Simulation summary

Within DFT-r2SCAN, (Li, In)-codoped ZnO in the rocksalt structure (25% and 25% of cation sites, respectively) (relaxed lattice parameters and positions (zero stress), one Zn24Li12In12O48 SQS, no configurational averaging) (remark: the same calculation in r2SCAN+rVV10 missed its lab check) is found to have an energy relative to the wurtzite phase of -30.9 meV per formula unit.

Within r²SCAN+rVV10, layered hexagonal (held flat) GaN with Mg on 8.33% of the cation sites and Ge on 8.33% of the cation sites (stress-free, one quasi-random Ga40Mg4Ge4N48 cell) (remark: not checked against measurements) is found to have an energy relative to the wurtzite phase of 434.2 meV per formula unit.

Within HSE06 on r²SCAN+rVV10 geometries, layered hexagonal phase of AlN containing strontium at 8.33% and germanium at 8.33% of the cation sites, constrained to stay flat (relaxed lattice parameters and positions (zero stress), one Al40Sr4Ge4N48 SQS, no configurational averaging) (remark: not checked against measurements) is found to have an energy relative to the wurtzite phase of 318.1 meV per formula unit.

Ca-Si codoped zincblende Al0.75Sc0.25N with 4.17% and 4.17% of the cations replaced, respectively (relaxed lattice parameters and positions (zero stress), one Al32Sc12Si2Ca2N48 SQS, no configurational averaging) was studied in DFT (LDA) (remark: not checked against measurements), where its energy relative to the wurtzite phase equals 117.9 meV per formula unit.

Within DFT-PBEsol, (Mg, Zr)-codoped AlN in the rocksalt structure (12.5% and 12.5% of cation sites, respectively) (relaxed lattice parameters and positions (zero stress), one Al36Mg6Zr6N48 SQS, no configurational averaging) (remark: the same calculation in r2SCAN+rVV10 missed its lab check) is found to have an energy relative to the wurtzite phase of 75.9 meV per formula unit.

Within DFT (LDA), layered hexagonal (held flat) ZnO with Na on 25% of the cation sites and Al on 25% of the cation sites (stress-free, one quasi-random Zn24Na12Al12O48 cell) (remark: not checked against measurements) is found to have an energy relative to the wurtzite phase of 32.5 meV per formula unit.

zb-Al0.75Sc0.25N with 2.08% P on the anion sublattice (relaxed lattice parameters and positions (zero stress), one Al36Sc12PN47 SQS, no configurational averaging) was studied in DFT-r2SCAN (remark: not checked against measurements), where its energy relative to the wurtzite phase equals 98.6 meV per formula unit.

(Li, P)-codoped GaN in the rocksalt structure (4.17% and 4.17% of cation sites, respectively) (relaxed lattice parameters and positions (zero stress), one Ga44Li2P2N48 SQS, no configurational averaging) was studied in DFT-PBEsol (remark: the same calculation in r2SCAN+rVV10 missed its lab check), where its energy relative to the wurtzite phase equals 775.2 meV per formula unit.